the second transition state in the aqueous cleavage of the Si-O bond of Si(CH2Cl)(OH)2-OSiH3 (a cluster model of a low-k film or a silane's monolayer) by OH⁻, 3 further explicit waters, etchant at 1 mol/L, associative path; at this point: Si-O breaks / ωB97M-V/SMD//B3LYP-D4 / Wiberg bond index (WBI) for the Si-O bond to the departing group 0.20 / IAO atomic charge at the Si centre 1.79 e / IAO atomic charge on the departing O atom -1.06 e
the second transition state in the aqueous cleavage of the Si-O bond of Si(CH3)2F-OSiH3 (a cluster model of a low-k organosilicate) by HF, 3 further explicit waters, etchant at 1 mol/L, associative path; at this point: Si-O breaks and H transfer / ωB97M-V/SMD//B3LYP-D4 / Wiberg bond index (WBI) for the Si-O bond to the departing group 0.38 / IAO atomic charge at the Si centre 1.75 e / IAO atomic charge on the departing O atom -0.96 e
the intermediate in the aqueous cleavage of the Si-O bond of Si(CH2SiH3)(OH)2-OSiH3 (a cluster model of a low-k film or a silane's monolayer) by OH⁻, 3 further explicit waters, etchant at 1 mol/L, associative path; at this point: adduct / ωB97M-V/SMD//B3LYP-D4 / Wiberg bond index (WBI) for the Si-O bond to the departing group 0.52 / IAO atomic charge at the Si centre 1.76 e / IAO atomic charge on the departing O atom -1.05 e
first transition state in the aqueous cleavage of the Si-O bond of SiH(SiH3)2-OH (a cluster model of silicon) by HF with H3O⁺, 3 further explicit waters, etchant at 1 mol/L, its parts already together, associative path; at this point: Si-F forms and 3 H transfers / ωB97M-V/SMD//B3LYP-D4 / Wiberg bond index (WBI) for the Si-O bond to the departing group 0.54 / IAO atomic charge at the Si centre 0.64 e / IAO atomic charge on the departing O atom -0.79 e / forming-bond Si–F Wiberg index 0.18
first intermediate in the aqueous cleavage of the Si-O bond of SiF3-OGe(OH)3 (a cluster model of SiGe's oxide) by water, 3 further explicit waters, in pure water, associative path; at this point: adduct / ωB97M-V/SMD//B3LYP-D4 / Wiberg bond index (WBI) for the Si-O bond to the departing group 0.72 / IAO atomic charge at the Si centre 2.04 e / IAO atomic charge on the departing O atom -0.98 e
second transition state in the aqueous cleavage of the Si-O bond of Si(OH)3-OH by F⁻ with NH4⁺, 3 further explicit waters, etchant at 1 mol/L, its parts already together, associative path; at this point: Si-O breaks and H transfer / ωB97M-V/SMD//B3LYP-D4 / Wiberg bond index (WBI) for the Si-O bond to the departing group 0.17 / IAO atomic charge at the Si centre 1.96 e / IAO atomic charge on the departing O atom -0.75 e
the second transition state in the aqueous cleavage of the Si-O bond of Si(OCH3)2(CH2OC(O)(CH2CH2CH3))-OCH3 by OH⁻, 3 further explicit waters, etchant at 1 mol/L, associative path; at this point: Si-O breaks and H transfer / ωB97M-V/SMD//B3LYP-D4 / Wiberg bond index (WBI) for the Si-O bond to the departing group 0.15 / IAO atomic charge at the Si centre 1.76 e / IAO atomic charge on the departing O atom -0.73 e
first transition state in the aqueous cleavage of the Si-O bond of Si(OH)3-OH by water (helped by H3PO4), 3 further explicit waters, etchant at 1 mol/L, associative path; at this point: Si-O forms and 2 H transfers / ωB97M-V/SMD//B3LYP-D4 / Wiberg bond index (WBI) for the Si-O bond to the departing group 0.51 / IAO atomic charge at the Si centre 1.89 e / IAO atomic charge on the departing O atom -0.77 e / forming-bond Si–O Wiberg index 0.37
fourth transition state in the aqueous cleavage of the Si-O bond of SiF3-OB(OH)3⁻ (a cluster model of borosilicate glass) by F⁻, 3 further explicit waters, etchant at 1 mol/L, associative path; at this point: Si-O breaks / ωB97M-V/SMD//B3LYP-D4 (remark: continuum solvation is poor at so high a charge) / Wiberg bond index (WBI) for the Si-O bond to the departing group 0.08 / IAO atomic charge at the Si centre 2.02 e / IAO atomic charge on the departing O atom -0.80 e
first intermediate in the aqueous cleavage of the Si-O bond of Si(OH)3-OHf(OH)3 (a cluster model of a silicate of Hf) by acid hydrolysis with H3O⁺, 3 further explicit waters, etchant at 1 mol/L, associative path; at this point: adduct / ωB97M-V/SMD//B3LYP-D4 / Wiberg bond index (WBI) for the Si-O bond to the departing group 0.60 / IAO atomic charge at the Si centre 1.89 e / IAO atomic charge on the departing O atom -0.83 e
second intermediate in the aqueous cleavage of the Si-O bond of SiF3-OGe(OH)3 (a cluster model of SiGe's oxide) by acid hydrolysis with H3O⁺, 3 further explicit waters, etchant at 1 mol/L, associative path; at this point: adduct / ωB97M-V/SMD//B3LYP-D4 / Wiberg bond index (WBI) for the Si-O bond to the departing group 0.68 / IAO atomic charge at the Si centre 2.01 e / IAO atomic charge on the departing O atom -0.97 e
fourth transition state in the aqueous cleavage of the Si-O bond of SiF3-OSiH3 (a cluster model of SiO2) by OH⁻, 3 further explicit waters, etchant at 1 mol/L, associative path; at this point: Si-O breaks / ωB97M-V/SMD//B3LYP-D4 / Wiberg bond index (WBI) for the Si-O bond to the departing group 0.18 / IAO atomic charge at the Si centre 1.96 e / IAO atomic charge on the departing O atom -0.87 e
the first intermediate in the aqueous cleavage of the Si-O bond of SiF3-OSiH3 (a cluster model of SiO2) by H3PO4 with H3O⁺, 3 further explicit waters, etchant at 1 mol/L, its parts already together, associative path; at this point: adduct / ωB97M-V/SMD//B3LYP-D4 / Wiberg bond index (WBI) for the Si-O bond to the departing group 0.67 / IAO atomic charge at the Si centre 2.02 e / IAO atomic charge on the departing O atom -0.99 e
fifth transition state in the aqueous cleavage of the Si-O bond of SiF3-OGe(OH)3 (a cluster model of SiGe's oxide) by water (helped by H3PO4), 3 further explicit waters, etchant at 1 mol/L, associative path; at this point: H transfer / ωB97M-V/SMD//B3LYP-D4 / Wiberg bond index (WBI) for the Si-O bond to the departing group 0.47 / IAO atomic charge at the Si centre 2.03 e / IAO atomic charge on the departing O atom -0.85 e
the first transition state in the aqueous cleavage of the Si-O bond of Si(OH)3-OB(OH)3⁻ (a cluster model of borosilicate glass) by acid hydrolysis with H3O⁺, 3 further explicit waters, etchant at 1 mol/L, associative path; at this point: Si-O forms / ωB97M-V/SMD//B3LYP-D4 / Wiberg bond index (WBI) for the Si-O bond to the departing group 0.54 / IAO atomic charge at the Si centre 1.91 e / IAO atomic charge on the departing O atom -0.76 e / forming-bond Si–O Wiberg index 0.22
second intermediate in the aqueous cleavage of the Si-O bond of Si(C3H7)(OH)2-OSiH3 (a cluster model of a low-k film or a silane's monolayer) by HF, 3 further explicit waters, etchant at 1 mol/L, associative path; at this point: adduct / ωB97M-V/SMD//B3LYP-D4 / Wiberg bond index (WBI) for the Si-O bond to the departing group 0.31 / IAO atomic charge at the Si centre 1.83 e / IAO atomic charge on the departing O atom -0.85 e / Wiberg bond order of the new Si–F bond 0.52
first TS on the Si–O cleavage pathway for water attack on the SiO2 model cluster Si(OH)3-OSi(OH)3 in aqueous solution, 3 further explicit waters, in pure water, associative path; at this point: Si-O forms and 2 H transfers / ωB97M-V/SMD//B3LYP-D4 / Wiberg bond index (WBI) for the Si-O bond to the departing group 0.63 / IAO atomic charge at the Si centre 1.87 e / IAO atomic charge on the departing O atom -1.03 e / forming-bond Si–O Wiberg index 0.52
transition state 1 of the SiF3-OSi(OH)2F + OH⁻ reaction in water (Si–O scission, cluster model of SiO2), 3 further explicit waters, etchant at 1 mol/L, associative path; at this point: Si-O forms / ωB97M-V/SMD//B3LYP-D4 (remark: the vibrations don't confirm a saddle) / Wiberg bond index (WBI) for the Si-O bond to the departing group 0.80 / IAO atomic charge at the Si centre 2.11 e / IAO atomic charge on the departing O atom -1.03 e / forming-bond Si–O Wiberg index 0.09
intermediate 1 in the scission of the Si-O bond of SiO2 (cluster model SiF3-OSiH3) by HF in an aqueous medium, 3 further explicit waters, etchant at 1 mol/L, associative path; at this point: adduct / ωB97M-V/SMD//B3LYP-D4 / Wiberg bond index (WBI) for the Si-O bond to the departing group 0.67 / IAO atomic charge at the Si centre 2.05 e / IAO atomic charge on the departing O atom -1.01 e
the second transition state in the aqueous cleavage of the Si-O bond of Si(OSi(OH)3)2F-OSi(OH)3 (a cluster model of SiO2) by OH⁻, 3 further explicit waters, etchant at 1 mol/L, associative path; at this point: Si-O breaks / ωB97M-V/SMD//B3LYP-D4 / Wiberg bond index (WBI) for the Si-O bond to the departing group 0.23 / IAO atomic charge at the Si centre 1.95 e / IAO atomic charge on the departing O atom -1.02 e
first intermediate in the aqueous cleavage of the Si-O bond of Si(OSiH3)2(OH)-OSiH3 (a cluster model of SiO2) by HF with HCl, 3 further explicit waters, etchant at 1 mol/L, its parts already together, associative path; at this point: adduct / ωB97M-V/SMD//B3LYP-D4 / Wiberg bond index (WBI) for the Si-O bond to the departing group 0.71 / IAO atomic charge at the Si centre 1.91 e / IAO atomic charge on the departing O atom -1.01 e / Wiberg bond order of the new Si–F bond 0.49
the first transition state in the aqueous cleavage of the Si-O bond of SiF2-O in the ring SiF2O(SiH2O)3 (a cluster model of SiO2) by HF with H3O⁺, 3 further explicit waters, etchant at 1 mol/L, its parts already together, associative path; at this point: Si-F forms and H transfer / ωB97M-V/SMD//B3LYP-D4 / Wiberg bond index (WBI) for the Si-O bond to the departing group 0.73 / IAO atomic charge at the Si centre 2.03 e / IAO atomic charge on the departing O atom -1.01 e / forming-bond Si–F Wiberg index 0.20
second intermediate in the aqueous cleavage of the Si-O bond of Si(OSiH3)F2-OSiH3 (a cluster model of SiO2) by water, 3 further explicit waters, in pure water, associative path; at this point: adduct / ωB97M-V/SMD//B3LYP-D4 / Wiberg bond index (WBI) for the Si-O bond to the departing group 0.65 / IAO atomic charge at the Si centre 1.94 e / IAO atomic charge on the departing O atom -1.01 e
TS2 for aqueous Si–O hydrolysis of Si(OSiH3)3-OH (SiO2 cluster model) by H2O, 3 further explicit waters, in pure water, associative path; at this point: H transfer / ωB97M-V/SMD//B3LYP-D4 / Wiberg bond index (WBI) for the Si-O bond to the departing group 0.71 / IAO atomic charge at the Si centre 1.87 e / IAO atomic charge on the departing O atom -0.90 e